Calculated properties

* substitutional As on the Al site near the interface of Al2O3 on cation-terminated In0.5Ga0.5As(001), 2.1 Å into the amorphous Al2O3 from interface 1, the upper cation-terminated (001) face of In0.5Ga0.5As against Al2O3, at a site bonded to 6 O: HISS (remark: one site in one model; one charge is only metastable; the same calculation in HSE06 missed its lab check) trap energy E_T − E_V for the +2/+1 transition, with respect to the In0.5Ga0.5As valence band 0.97 eV